Nb2CoAl3 (space group #166) / r2SCAN / bulk modulus 164 GPa
Zn2(NH2)F3 (space group #31) / r2SCAN / bulk modulus 46 GPa
ScMnCo2 (space group Fm-3m) / r2SCAN / bulk modulus 143 GPa
MgHfB4 (space group #71) / r2SCAN / bulk modulus 204 GPa
RhIn2 (space group #70) / r2SCAN / bulk modulus 106 GPa
LaMgBePN4 (space group #144) / r2SCAN / bulk modulus 169 GPa
PtBi2 (space group P31m) / r²SCAN+rVV10 / bulk modulus 55 GPa
ThPa3NbV4Si3O28 (space group #1) / r2SCAN / bulk modulus 68 GPa
K2BiSbTe4 (space group R-3m) / r2SCAN / bulk modulus 28 GPa
La4Si2PO8Cl (space group #11) / r²SCAN+rVV10 / bulk modulus 89 GPa
Zr2Te7 (space group #162) / r²SCAN+rVV10 / bulk modulus 26 GPa
AgS3 (space group #5) / r²SCAN+rVV10 / bulk modulus 31 GPa